Computed values

1. SiF2CH3(ads) → CH3(ads) + SiF2(ads) on Ru(0001): RPBE//rev-vdW-DF2 (remark: not checked against measurements) reaction energy relative to isolated adsorbed species, without coadsorbate interactions -0.14 eV